DFT results

* Fe3RuOs4 (Amm2): DFT-r2SCAN D_calc 16.43 g cm⁻³, energy relative to the most stable decomposition products 120 meV/atom, cohesive energy 6.48 eV/atom, DOS at the Fermi level 0.55 per eV per atom
* Dy9Pr6H4O15F11 (Amm2): DFT-r2SCAN D_calc 8.06 g cm⁻³, energy relative to the most stable decomposition products 181 meV/atom
* 2H-VSe2: r²SCAN+rVV10 D_calc 5.64 g cm⁻³, energy relative to the most stable decomposition products 6 meV/atom, cohesive energy 4.30 eV/atom
* Pr12N7F2 (C2/m): DFT-r2SCAN D_calc 6.92 g cm⁻³, energy relative to the most stable decomposition products 51 meV/atom, DOS at the Fermi level 0.35 per eV per atom
* MnSrO3 (R-3m): r²SCAN+U D_calc 5.33 g cm⁻³, energy relative to the most stable decomposition products 16 meV/atom
* RhNiY2As2 (Pmmn): DFT-r2SCAN D_calc 7.14 g cm⁻³, cohesive energy 5.20 eV/atom, DOS at the Fermi level 0.334 per eV per atom
* ZrBaGe3O9 (P-6c2): DFT-r2SCAN D_calc 4.47 g cm⁻³, energy relative to the most stable decomposition products 12 meV/atom, cohesive energy 5.69 eV/atom
* Ga3Cs3Te2S4 (C2/c): r²SCAN+rVV10 D_calc 4.06 g cm⁻³, energy relative to the most stable decomposition products 44 meV/atom, cohesive energy 3.51 eV/atom
* Nb11N14 (R3): DFT-r2SCAN D_calc 7.07 g cm⁻³, cohesive energy 6.71 eV/atom, DOS at the Fermi level 0.191 per eV per atom
* ReTi4Mg3N8 (R-3m): DFT-r2SCAN D_calc 6.09 g cm⁻³, cohesive energy 5.76 eV/atom, DOS at the Fermi level 0.18 per eV per atom
* Ti24CsO6N21 (Cm): DFT-r2SCAN D_calc 4.92 g cm⁻³, energy relative to the most stable decomposition products 5 meV/atom, cohesive energy 6.60 eV/atom, DOS at the Fermi level 0.36 per eV per atom
* GaRu3 (Pmma): DFT (LDA) D_calc 11.81 g cm⁻³, energy relative to the most stable decomposition products 94 meV/atom, DOS at the Fermi level 0.78 per eV per atom
* CoNiGa2 (Fm-3m): DFT-r2SCAN D_calc 8.94 g cm⁻³, energy relative to the most stable decomposition products 34 meV/atom, cohesive energy 4.03 eV/atom, DOS at the Fermi level 0.23 per eV per atom
* Cd4Se3S (Pmn21): DFT-r2SCAN D_calc 5.34 g cm⁻³, energy relative to the most stable decomposition products 2 meV/atom, cohesive energy 2.63 eV/atom
* MgHgTe2 (Pmc21): r²SCAN+rVV10 D_calc 5.85 g cm⁻³, energy relative to the most stable decomposition products 18 meV/atom, cohesive energy 2.47 eV/atom
* Pt2PdCo2 (Cmmm): DFT-r2SCAN D_calc 14.93 g cm⁻³, energy relative to the most stable decomposition products 10 meV/atom, cohesive energy 5.10 eV/atom, DOS at the Fermi level 0.69 per eV per atom
* TiTeO5 (P2_1/c): r²SCAN+rVV10 D_calc 5.53 g cm⁻³, energy relative to the most stable decomposition products 15 meV/atom, cohesive energy 5.11 eV/atom
* Ga3Mg2Ag2NaS8 (P2): DFT-r2SCAN D_calc 3.51 g cm⁻³, energy relative to the most stable decomposition products 44 meV/atom, cohesive energy 3.62 eV/atom
* SnRu2Ta2Te (I-42d): DFT-r2SCAN D_calc 11.51 g cm⁻³, energy relative to the most stable decomposition products 55 meV/atom, cohesive energy 6.02 eV/atom
* TaBe3N3 (P-6m2): DFT-r2SCAN D_calc 7.44 g cm⁻³, cohesive energy 5.96 eV/atom
* In3Hf2Sc7Sr2C2O2N (P4mm): DFT-r2SCAN D_calc 5.74 g cm⁻³, cohesive energy 5.42 eV/atom, DOS at the Fermi level 0.448 per eV per atom
* Pt2Ta4C3 (P-3m1): DFT-r2SCAN D_calc 16.21 g cm⁻³, energy relative to the most stable decomposition products 106 meV/atom, cohesive energy 7.92 eV/atom, DOS at the Fermi level 0.37 per eV per atom
* RuCoSi2 (P2_1): DFT-r2SCAN D_calc 7.47 g cm⁻³, energy relative to the most stable decomposition products 15 meV/atom, cohesive energy 5.64 eV/atom
* CaLuHfN3 (P3112): DFT-r2SCAN D_calc 9.23 g cm⁻³, energy relative to the most stable decomposition products 51 meV/atom, cohesive energy 6.37 eV/atom
* Be2GaSi2N5 (P21): DFT-r2SCAN D_calc 3.98 g cm⁻³, energy relative to the most stable decomposition products 34 meV/atom, cohesive energy 5.59 eV/atom
* Y2Sr5O8 (Cmcm): r²SCAN+rVV10 D_calc 5.17 g cm⁻³, energy relative to the most stable decomposition products 53 meV/atom, cohesive energy 6.04 eV/atom
* Pb2Zr8C7 (R-3m): DFT-PBEsol D_calc 8.06 g cm⁻³, energy relative to the most stable decomposition products 41 meV/atom, DOS at the Fermi level 0.27 per eV per atom
* V8Bi7SrO32 (P1): DFT-r2SCAN D_calc 6.39 g cm⁻³, energy relative to the most stable decomposition products 28 meV/atom, cohesive energy 5.21 eV/atom
* Mg2SrCl6 (P-31m): DFT-r2SCAN D_calc 2.54 g cm⁻³, energy relative to the most stable decomposition products 12 meV/atom, cohesive energy 3.83 eV/atom
* AlInO3 (R-3): DFT-r2SCAN D_calc 6.01 g cm⁻³, energy relative to the most stable decomposition products 60 meV/atom, cohesive energy 5.41 eV/atom
* Sr5NaGeSe5 (Amm2): DFT-r2SCAN D_calc 4.24 g cm⁻³, energy relative to the most stable decomposition products 52 meV/atom, cohesive energy 4.18 eV/atom
* CsMgAlS3 (C2221): r²SCAN+rVV10 D_calc 2.78 g cm⁻³, energy relative to the most stable decomposition products 148 meV/atom, cohesive energy 4.05 eV/atom